DFT results

Q: What does DFT-r2SCAN give for YMo₁₆O₄₄ [R3̄]?
A: The bulk modulus is 40 GPa.

Task: estimate the DFT-r2SCAN result for Mg₂CdSe₃ [Cc].
Answer: bulk modulus 50 GPa

Task: estimate the DFT-r2SCAN result for Cs₄K₂CuSi₂O₈ [P4₂/mnm].
Answer: bulk modulus 41 GPa

Q: What does DFT-r2SCAN give for CsV3O8 [P21/m]?
A: The bulk modulus is 32 GPa.